r2SCAN predicts that Ge1 Ni4 Zn3 (I4/mmm, tetragonal) has a density of electronic states g(E) within roughly 0.2 eV on either side of the Fermi level of 0.526 states/eV per atom.
B1WC gives As2 Be2 Ge2 P1 Sb1 (P1, triclinic) a calculated band gap of 0.56 eV.
HSE12 predicts that the (110) surface of AuZn2Ga (P4/mmm) (7.4 Å film) (remark: doubtful) has an electron work function of 4.45 eV.
vdW-DF3-opt1 predicts that a (11-20) thin film of Al5 Co2 Ni1 Ru2 (slab thickness of about 8 Å, indexed in the ordered cell, Al atoms nearest the surface replaced with Ga) has an electron work function of 5.00 eV.
HSE06+D3(BJ) gives a two-dimensional (2D) nanosheet of S4 Se2 Ta1 W2 (Cm, monoclinic) (layer number N = 1) (remark: doubtful: it includes the strain energy of another functional's geometry) a ΔE_f of -0.79 eV per atom.
BEEF-vdW gives a neutral Ta vacancy (V_Ta) (site 2 of 2) in C5 Ta3 Ti2 (R-3m, rhombohedral) (relative to the pure elements, supercell of 40 atoms) (remark: doubtful: it includes the strain energy of another functional's geometry) a formation energy E_f of 3.91 eV.
HSE06 predicts that a (100)-oriented surface of As1 Cd4 I1 Se2 (I-42m, tetragonal) (15.6 Å thick film) has a surface energy per unit area of 0.35 J/m^2.
HSE06 predicts that S substituting for P in chalcopyrite CdGeP2 (I-42d) (1 in 16) has a calculated widest DOS gap near the Fermi level E_F of 1.220 eV and a calculated energy separation between the highest filled and lowest empty states of 0.000 eV. Experiment gives undoped CdGeP2 (I-42d) a band gap of 1.8 eV (0 K).